* tetragonal TiNb<sub>2</sub>Hf<sub>2</sub>C<sub>5</sub> (I4mm), at 6 GPa: SCAN density of states within about 0.2 eV of the Fermi energy 0.254 states/eV per atom
* monoclinic LuLaSi<sub>2</sub>O<sub>7</sub> (C2): DFT-PBEsol electron effective mass m* 0.51 m_0